First-principles data

Crystal; Symmetry; Case; Theory; Remark; κ_L along a in a single 100 nm grain [W m-1 K-1]; b-axis lattice thermal conductivity of a single 100 nm grain [W m-1 K-1]; Lattice thermal conductivity along the c axis within a single 100 nm grain [W m-1 K-1]
Cu2ZrTe2S; C2/m; temp. 300 K; DFT (r2SCAN); -; 1.3; 2.8; 0.89
CdSiAsP; I212121; temp. 300 K; DFT (r2SCAN); -; 3.3; 3.1; 2.5
Ag2CoCr2S6; C2/m; at 600 K; DFT (r2SCAN); "metallic, and in good metals electrons carry most of the heat; the lattice part leaves out scattering by electrons, so may be too high"; 2.6; 2.6; 2.3
La2Cu2O5; P42/m; temp. 300 K; DFT (r2SCAN); -; 3.9; 3.9; 4.8
orthorhombic Nd2TiO5; -; temp. 600 K; DFT (r2SCAN); -; 1.8; 3.4; 1.8
LiGeBO4; I-4; temp. 600 K; DFT (r2SCAN); -; 6.6; 6.6; 6.0
Ta2NiRuSn2; I-42d; at 300 K; DFT (r2SCAN); -; 6.8; 6.8; 6.1
Ti2Pt2GaSb; I-42d; temp. 300 K; DFT (r2SCAN); -; 6.9; 6.9; 6.4
PdGeF6; R-3; temp. 600 K; DFT (r2SCAN); -; 2.5; 2.5; 3.2
BaGd2S4; Pnma; temp. 600 K; r2SCAN+rVV10; -; 0.90; 1.9; 1.1
BaIn2As2; P2/m; temp. 600 K; r2SCAN+rVV10; -; 0.97; 1.4; 0.89
AgCrSnSe4; Imma; temp. 600 K; DFT (r2SCAN); -; 1.0; 1.1; 0.95